Simulation summary

V₂AlO₆ (space group C2/m, No. 12); r²SCAN; calculated density: 3.447 g/cm3; mean NN distance: 1.736 angstrom; unit-cell edge length a: 10.11 angstrom; lattice constant b: 3.013 angstrom; c: 7.663 angstrom; cell angle beta (conventional cell): 111.9 degrees
YZrSbO₆ (space group P3̄1m, No. 162); HSE06; calculated density: 5.459 g/cm3; mean NN distance: 2.057 angstrom; unit-cell edge length a: 5.346 angstrom; c: 9.779 angstrom
Pb2AuCuS2F2 (space group P-4m2); r²SCAN; calculated density: 8.947 g/cm3; mean NN distance: 2.550 angstrom; unit-cell edge length a: 3.974 angstrom; c: 9.130 angstrom; mean distance d_avg of the 8 nearest atoms from the Au site: 2.695 angstrom
Mn₄C₂PSe (space group P6̄m2, No. 187); r²SCAN; calculated density: 6.343 g/cm3; mean NN distance: 2.174 angstrom; unit-cell edge length a: 3.117 angstrom; c: 11.00 angstrom; mean distance d_avg of the 3 nearest atoms from the Mn site: 2.070 angstrom
HfSiC₂ (space group R3m, No. 160); r²SCAN; calculated density: 7.321 g/cm3; mean NN distance: 1.981 angstrom; unit-cell edge length a: 3.301 angstrom; c: 66.51 angstrom; mean distance d_avg of the 4 nearest atoms from the Hf site: 2.120 angstrom
Mg₂Ge₃ (space group Pnnm, No. 58); r²SCAN; calculated density: 4.289 g/cm3; mean NN distance: 2.697 angstrom; unit-cell edge length a: 5.626 angstrom; lattice constant b: 7.488 angstrom; c: 4.899 angstrom; Ge-site bond distance averaged over the first neighbor shell: 2.738 angstrom
Fe₅Co₂Pt (space group R3m, No. 160); r²SCAN; calculated density: 10.09 g/cm3; mean NN distance: 2.433 angstrom; unit-cell edge length a: 4.089 angstrom; c: 20.19 angstrom; mean distance d_avg of the 8 nearest atoms from the Pt site: 2.553 angstrom
La₂LuSn₂ (space group Immm, No. 71); r²SCAN; calculated density: 7.217 g/cm3; mean NN distance: 3.169 angstrom; unit-cell edge length a: 4.729 angstrom; lattice constant b: 6.740 angstrom; c: 9.965 angstrom; mean distance d_avg of the 4 nearest atoms from the Lu site: 3.023 angstrom
ZnGaAlSe₄ (space group I4̄, No. 82); r²SCAN; calculated density: 4.681 g/cm3; mean NN distance: 2.414 angstrom; unit-cell edge length a: 5.569 angstrom; c: 10.93 angstrom; mean distance d_avg of the 3 nearest atoms from the Se site: 2.430 angstrom
LaAuAl (space group C2/m); r²SCAN; calculated density: 7.920 g/cm3; mean NN distance: 2.753 angstrom; unit-cell edge length a: 10.78 angstrom; lattice constant b: 4.631 angstrom; c: 6.172 angstrom; cell angle beta (conventional cell): 98.89 degrees
Cd5CuO6 (space group P31m); PBEsol; calculated density: 6.569 g/cm3; mean NN distance: 2.082 angstrom; unit-cell edge length a: 6.139 angstrom; c: 5.589 angstrom; mean distance d_avg of the 4 nearest atoms from the Cu site: 1.953 angstrom
Ca₃Sc₂O₆ (space group I4/mmm, No. 139); HSE06; calculated density: 3.347 g/cm3; mean NN distance: 2.074 angstrom; unit-cell edge length a: 3.994 angstrom; c: 19.05 angstrom; mean distance d_avg of the 5 nearest atoms from the Sc site: 2.016 angstrom
Li₄SiGeS₆ (space group P1, No. 1); r²SCAN; calculated density: 2.243 g/cm3; mean NN distance: 2.221 angstrom; unit-cell edge length a: 6.312 angstrom; lattice constant b: 6.526 angstrom; c: 6.775 angstrom; mean distance d_avg of the 4 nearest atoms from the Li site: 2.443 angstrom
Ge4SeSTe2 (space group I-4); r²SCAN; calculated density: 5.109 g/cm3; mean NN distance: 2.652 angstrom; unit-cell edge length a: 7.189 angstrom; c: 8.260 angstrom; mean distance d_avg of the 4 nearest atoms from the Ge site: 2.749 angstrom
AuGaSTe (space group P3m1); r²SCAN+D3(BJ); calculated density: 6.944 g/cm3; mean NN distance: 2.476 angstrom; unit-cell edge length a: 4.008 angstrom; c: 14.65 angstrom; mean distance d_avg of the 4 nearest atoms from the Au site: 2.489 angstrom
FeNiSb (space group P6̄2m, No. 189); PBEsol (remark: not the ground state); calculated density: 9.001 g/cm3; mean NN distance: 2.504 angstrom; unit-cell edge length a: 6.223 angstrom; c: 3.900 angstrom; mean distance d_avg of the 9 nearest atoms from the Sb site: 2.574 angstrom